## Ag8Co (space group I4/mmm, tetragonal)
DFT (PBEsol) results
remark: not the ground state
formation energy per atom: 0.17 eV per atom

## NaSmSe2 (space group R-3m, rhombohedral)
DFT (r2SCAN) results
formation energy per atom: -1.84 eV per atom

## ordered Hf0.75Zr0.25Ru (space group C2/m, monoclinic)
BEEF-vdW results
remark: doubtful: it includes the strain energy of another functional's geometry
formation energy per atom: -0.78 eV per atom

## Pb3Te2Br2 (space group C2/m, monoclinic)
DFT-LDA results
remark: doubtful: it includes the strain energy of another functional's geometry
formation energy per atom: -0.65 eV per atom